- Mg2PCl in #187: GLLB-SC (remark: doubtful) harmonic average of the effective mass of holes over crystal directions 0.796 mₑ
- In2Ga4Al6As3P9 in #1: GGA-PBEsol harmonic average of the effective mass of holes over crystal directions 0.234 mₑ, mixing energy relative to InGa2Al3As6 and InGa2Al3P6 in the P1 structure 4.221 meV per atom
- ordered GeSe0.75S0.25 in #160: rVV10 harmonic average of the effective mass of holes over crystal directions 0.202 mₑ, isotropic shear modulus μ (Hill approximation) 22.09 GPa, VRH Young's modulus 55.60 GPa, C11 90.35 GPa, C12 27.12 GPa, C13 26.27 GPa
- Mg3ZnCd2O6 in #6: r²SCAN (remark: doubtful) harmonic average of the effective mass of holes over crystal directions 0.879 mₑ
- Y3NbO7 in #63: GGA-PBE harmonic average of the effective mass of holes over crystal directions 1.749 mₑ
- InGaSeTe in #160: PBE+D3(BJ) harmonic average of the effective mass of holes over crystal directions 0.124 mₑ, isotropic shear modulus μ (Hill approximation) 16.58 GPa, VRH Young's modulus 41.38 GPa, C11 69.40 GPa, C12 19.36 GPa
- Al3PSbAs in Cm: r²SCAN harmonic average of the effective mass of holes over crystal directions 0.273 mₑ, mixing energy relative to Al3PAs2 and Al3PSb2 in the Cm structure 24.99 meV per atom
- ordered Bi2S2.5Te0.5 in #12: revTPSS harmonic average of the effective mass of holes over crystal directions 0.347 mₑ
- YScAl2N4 in #65: GGA-PBE harmonic average of the effective mass of holes over crystal directions 0.269 mₑ
- SrZnOS in #63: optB88-vdW harmonic average of the effective mass of holes over crystal directions 0.616 mₑ
- Lu2Si4TaNbO16 in #115: r²SCAN harmonic average of the effective mass of holes over crystal directions 2.453 mₑ
- Cd2Zn3S3Se2 in #160: LDA harmonic average of the effective mass of holes over crystal directions 0.258 mₑ